DFT results

Calculations on AgAuK2O4 (010) in Amm2, #38 (4.3 Å film) with r2SCAN+D3(BJ)-ATM yield an ionisation energy of 3.79 eV.
With r2SCAN, we obtain for OSrTeZn (100) in Cmc21, #36 (8.5 Å film) a calculated minimum direct band gap of 2.682 eV.
With r2SCAN+rVV10, we obtain for a sheet of Mo2SeTe3 in Cm (2 layers) (remark: doubtful) a CBM depth below vacuum of 4.35 eV.
With r2SCAN, we obtain for the point defect S(Se) (site 1 of 3) in As3Sc8Se4 in C2/m, #12 (12.5% S) an average DOS within approximately ±0.4 eV of the Fermi level of 0.463 states/eV per atom.
With HSE06+D3(BJ), we obtain for a neutral Sn-on-Hf antisite (site 1 of 2) in Hf2TaSnS8 in P3m1 (48-atom cell, from the pure elements) (remark: doubtful: it includes the strain energy of another functional's geometry) a defect formation enthalpy ΔHf of 4.28 eV.
Calculations on titanium arsenide in Cmcm, #63 with PBEsol yield a cell volume per atom of 16.8 A^3/atom.
With r2SCAN, we obtain for the (11-20) surface of Cs2PbF6 in P-3m1 (12.8 Å film) a surface energy of 0.29 J m⁻².
With LDA, we obtain for a sheet of KPb2C2O6F in P63/mmc (2 layers) an electron effective mass of 0.84 m₀.
Calculations on the point defect La(Sr) in Al3GaPt4Sr2 in C222, #21 (1 in 6) with SevenNet-l3i5 (machine-learned potential) yield a substitution energy E_sub of -0.65 eV.
With TASK, we obtain for the point defect Pb(Sn) (site 3 of 3) in ordered Sn0.25Si0.75 in Pm, #6 (1 in 6) an average DOS within approximately ±0.4 eV of the Fermi level of 0.102 states/eV per atom.
With r2SCAN, we obtain for Cd4HgS4Te in Imm2, #44 an electron effective mass of 0.10 m₀.
Calculations on the point defect As(Sb) in EuMg2Sb2 in P-3m1, #164 (16.7% As) with PBEsol yield an average DOS within approximately ±0.4 eV of the Fermi level of 1.427 states/eV per atom, a spin polarization ratio near the Fermi energy of 97.04 %, a total spin magnetic moment of the cell of 21 μ_B and a maximum local spin moment of 6.863 μ_B.
Calculations on HfZrMoIr in F-43m with r2SCAN+SOC yield a calculated band gap of 0.00 eV.
With PBEsol+SOC, we obtain for Co3Rh2 (10-11) in R-3m, #166 (4.5 Å film) an average DOS within approximately ±0.2 eV of the Fermi level of 1.593 states/eV per atom, a maximum local spin moment of 1.935 μ_B and a largest single-atom μ_orb (magnitude) of 0.105 μ_B.
Calculations on In6S12Se2Te in I4/m, #87 with LMBJ yield an electron effective mass of 0.40 m₀.
Calculations on the (001) surface of Rb in I4/mmm (10.7 Å film) with PBEsol yield a surface energy of 0.11 J m⁻².
Calculations on a sheet of Ta2Te2Se in C2/m (1 layer) with LDA yield an average DOS within approximately ±0.2 eV of the Fermi level of 0.481 states/eV per atom.
Calculations on HfIr8 (100) in I4/mmm, #139 (8.2 Å film) with r2SCAN yield a surface energy of 3.09 J m⁻².
With r2SCAN, we obtain for Na4Ca2Ge2ICl11 in P1 (middle pair) a pair interaction energy (negative = attractive) of -0.039 eV.
With PBEsol, we obtain for AgCo2Cu (11-20) in R3m, #160 (5.2 Å film) a calculated band gap of 0.00 eV.
Calculations on CrPd4 (110) in I4/m, #87 (8.6 Å film) with HSE06 (remark: not the ground state; doubtful: it includes the strain energy of another functional's geometry) yield a surface energy of 1.53 J m⁻².
Calculations on Sb8Te3 in R-3m with rVV10 yield an average DOS within approximately ±0.4 eV of the Fermi level of 0.188 states/eV per atom.
With r2SCAN+rVV10, we obtain for Pb3SSe2 in C2/c, #15 a calculated largest eigenvalue gap in the neighborhood of the Fermi level of 0.571 eV and a calculated gap between the highest occupied and lowest unoccupied levels of 0.571 eV.
With HSE06, we obtain for the point defect Hf(Fe)× in FeHfMnSi2 in I-4m2, #119 (25-atom cell) an average DOS within approximately ±0.4 eV of the Fermi level of 0.265 states/eV per atom, a spin polarization ratio near the Fermi energy of -6.78 %, a total spin magnetic moment of the cell of 23.02 μ_B and a maximum local spin moment of 3.367 μ_B.